Crystal & Symmetry & Case & Functional & Remark & A$_{iso}$(¹⁷⁷Hf) [MHz] & ¹⁷⁷Hf anisotropic hyperfine parameter b (A∥ = a + 2b) [MHz] \\
\hline
monoclinic HfO2 & P21/c & C on O's site next to Y on Hf's site, charge +2, spin 1/2, on the O site with 3 Hf at a mean 2.08 Å, about C1 symmetry, nucleus: Hf with 6 O at 2.06 to 2.22 Å and 1 C at 2.30 Å, 2.3 Å from the atom with the most spin & DD-PBE0 on HSE06 geometries & the isotropic part lacks core polarization & 39.3 & 11.7 \\